Crystal  Symmetry  Case  Method  Remark  Top optical phonon [cm-1]
RbK2ReO4  I-4  -  PBEsol  without LO-TO splitting  852
γ''-NbNi3  I4/mmm  uniaxial strain ε = +2% along [001]  r2SCAN  without LO-TO splitting  245